When polar Pca2₁ ZrO2 containing Lu on 6.25% of cation sites together with compensating O-site vacancies on 1.56% of O sites ((111) growth plane, 0% biaxial strain, disorder represented by a single quasi-random Zr30Lu2O63 supercell) is calculated with DFT-LDA (remark: not checked against measurements), the mean static relative permittivity at constant strain is 24.6, the clamped out-of-plane dielectric constant of the film (static) is 24.4, the mean high-frequency relative permittivity is 5.41, the low-frequency dielectric constant along [100], the long axis, at constant strain is 20.9, the static dielectric constant along b at fixed strain is 26.1 and the static dielectric tensor component ε_33 at fixed strain, with 3 along the polar axis c is 26.8.
When the vacancy–hafnium complex (VIn–HfIn) in c-indium(III) oxide (charge -2, on the In site with 6 O at 2.18 Å and the In site with 6 O at 2.13 to 2.23 Å, atom: O with 3 In at 2.04 to 2.13 Å, 2.5 Å from the defect) is calculated with r²SCAN ΔSCF (remark: such values missed their lab check), the O 1s core-level binding energy shift from the defect-free crystal is -1.50 eV, the initial-state term of ΔE_B(O 1s) (defective minus perfect crystal) is -1.60 eV and the ΔE_B(O 1s) due to final-state effects (vs. the pristine host) is 0.10 eV.
When a Ga atom (bonded to 4 O at 1.83 to 1.90 Å) (the lower in coupling of 2 such) in amorphous mixed oxide of indium, gallium and zinc in the atomic proportions 1:3:2 (no defects, quench #1) is calculated with r²SCAN with semicore states (remark: such values missed their lab check; a learned potential made the glass), the ⁷¹Ga quadrupole coupling constant (C_Q) is -24.6 MHz.
We ran transition-state theory on HSE06-D3(BJ)//r²SCAN+rVV10 on the reaction MoF5* + H2 → MoHF4* + HF on methylated a-SiO2 (SiOCH model, 2.8 Si-CH3/nm², 1.4 OH/nm²) after the reaction O-H* + MoF6 → O-MoF5* + HF (1.45 nm² supercell, gas pressure 10 Pa) (remark: not checked against measurements; one patch of a glass that a learned potential made; the slab may have a lower form) and found that its activation energy for reaction out of the adsorbed state from the Arrhenius equation at 250 °C is 1.61 eV, its log k (base 10, k in s⁻¹) for the surface reaction from the adsorbed state at 250 °C is -5.9, its log10 of the backward rate constant (s⁻¹) at 250 °C is 5.1 and its log10 of the reaction probability at 250 °C is -18.0.